Calculated properties

## underdense amorphous InGaZnO4 of density 4.75 g/cm³, O atom (bonded to 1 In, 1 Ga and 1 Zn; 3.60 Å from the defect) at interstitial H (charge -1; as a hydroxyl; nearest metals Zn at 2.6 Å, In at 2.8 Å, In at 2.8 Å, Zn at 2.9 Å and Zn at 3.1 Å)
r²SCAN results
remark: not checked against measurements; a learned potential made the glass; it may ionize in a larger cell; metals trap two of the electrons, and in HSE06 such forms are almost never as stable as charge +1; without the cell's charged background, about 0.2 eV higher per unit of positive charge; with the core hole its sign may differ
O 1s XPS binding energy shift (initial-state approximation) referenced to the mean of all O sites in the defect-free film: -0.31 eV
ΔEB(O 1s, initial state) with respect to the same site in the defect-free cell: -0.01 eV